DFT results

1. thiospinel CoRh2S4, at 600 K: r2SCAN meta-GGA lattice thermal conductivity 13 W/(m K), isotopically pure lattice thermal conductivity 13 W/(m K), lattice thermal conductivity in 100 nm grains 6.8 W/(m K), lattice thermal diffusivity 5.5 mm²/s, isochoric heat capacity 2.37 MJ/(m³ K), heat capacity weighted anharmonic linewidth percent of frequency 1.3
2. Ga2SiTe (I-42d), at 600 K: r²SCAN+rVV10 lattice thermal conductivity within one 100 nm grain (a) 3.4 W/(m K), lattice thermal conductivity within one 100 nm grain (b) 3.4 W/(m K), lattice thermal conductivity within one 100 nm grain (c) 2.7 W/(m K)